r²SCAN+rVV10 gives CoMnTe2 (P-4m2) a density of 6.04 g cm⁻³, a signed distance to the hull of all other phases (positive above) of 117 meV/atom and an E_coh per atom of 3.60 eV/atom.